Cu₂P in #129, (101) facet, 12.2 Å thick film
functional: r2SCAN
density of states within about 0.2 eV of the Fermi level: 0.299 states/eV per atom

Hf3GaN in Cmcm, (110) surface, 12.7 Å film
functional: r2SCAN
density of states within about 0.2 eV of the Fermi level: 0.673 states/eV per atom

Y₆P₅As in #12, (010) facet, 11.9 Å thick film
functional: GAM
density of states within about 0.2 eV of the Fermi level: 0.148 states/eV per atom

ThIrAl in P-62m, (10-10) surface, 6.2 Å film
functional: r²SCAN+D3(BJ)
density of states within about 0.2 eV of the Fermi level: 0.669 states/eV per atom